Computed values

Task: estimate the optB88-vdW result for Pd_Pt (next to 5 Al and 7 Pt) in Pt5Al3 [Pbam] (1 out of 20) (remark: doubtful: it includes the strain energy of another functional's geometry).
Answer: substitution energy 0.05 eV

Q: What does vdW-DF-cx give for Pt substituting for Al in chalcopyrite CuAlS2 [I-42d] (1 in 8) (remark: doubtful: the moment doesn't fit the electron count, so bands are partly filled on this k-mesh)?
A: The total spin magnetic moment of the cell is 1.548 μB and the max. atomic spin moment ms is 0.495 μB.

Task: estimate the r2SCAN result for a neutral Pt vacancy (site 2 of 4) in Sc2VPt9 [P4/mmm] (24-atom cell) (remark: doubtful).
Answer: total spin magnetic moment of the cell 1.892 μB and max. atomic spin moment ms 1.349 μB

Q: What does r2SCAN give for La5Ru2 [P-1]?
A: The electronic density of states near the Fermi level (within about 0.4 eV) is 0.911 states/eV per atom.

Task: estimate the r2SCAN result for the (110) surface of Ti2Pd3Ag [P4/mmm] (film thickness 8.0 Å) (remark: doubtful: it includes the strain energy of another functional's geometry).
Answer: surface energy σ 1.68 J m-2

Q: What does rVV10 give for ordered WS1.5Te0.5 [Cm] (remark: without LO-TO splitting)?
A: The highest Γ-point phonon frequency is 391 cm⁻¹.

Q: What does HSE06 give for a neutral Al vacancy (site 4 of 4) in SrAl6HfO12 [C2] (40-atom cell)?
A: The calculated widest gap in the density of states around EF is 2.647 eV, the calculated HOMO-LUMO gap is 1.464 eV, the total spin magnetic moment of the cell is 3 μB and the max. atomic spin moment ms is 0.453 μB.

Q: What does r²SCAN+SOC give for Pb substituting for Bi in Zr2BiAs [P63/mmc] (1 in 8)?
A: The substitution energy is 0.54 eV.

Task: estimate the SevenNet-l3i5 (machine-learned potential) result for Cu_i⁰ in Si15C [Cmm2] (silicon-rich, 32 atoms/cell).
Answer: formation energy E_f 0.76 eV

Task: estimate the PET-OMat-S (machine-learned potential) result for Vac_Al⁰ (site 2 of 2) in Ga2AlP3 [Pm] (24-atom host supercell, chemical potentials taken from the elemental phases).
Answer: formation energy E_f 4.69 eV

Task: estimate the r²SCAN+D3(BJ) result for Bi_Mo in rhombohedral molybdenum disulfide (1 out of 12).
Answer: substitution energy 5.99 eV

Task: estimate the r2SCAN result for bismuth vanadate [C2].
Answer: a 7.733 Å, unit-cell parameter b 5.484 Å, c lattice constant 5.263 Å, crystal density 5.803 g/cc, average distance from each atom to its closest neighbor 1.781 Å and conventional-cell β 123.8 degrees
Experimentally, BiVO4 (pucherite, Pbcn) has a density of 6.69 g/cm³.

Task: estimate the HSEsol result for the (111) surface of Sc6Ga2N [Fm-3m] (film thickness 10.0 Å) (remark: doubtful: it includes the strain energy of another functional's geometry).
Answer: surface energy σ 1.39 J m-2

Q: What does WC give for a neutral Au vacancy (next to 1 Au, 4 Ca, 3 In and 3 Pd) in Ca2PdAu3In2 [P3m1] (32-atom cell)?
A: The electronic density of states near the Fermi level (within about 0.4 eV) is 0.446 states/eV per atom.

Task: estimate the MACE-MPA-0 (machine-learned potential) result for LiSn2Cl5 [P1].
Answer: atomic volume 30.1 Å^3/atom

Q: What does PBEsol give for Zn_Mn in full-Heusler MnFe2Si (dopant: Zn, 12.5%)?
A: The a is 5.522 Å, the average distance from the impurity site to the 8 nearest atoms is 2.428 Å and the ΔV_atom/V_atom is 0.111 %.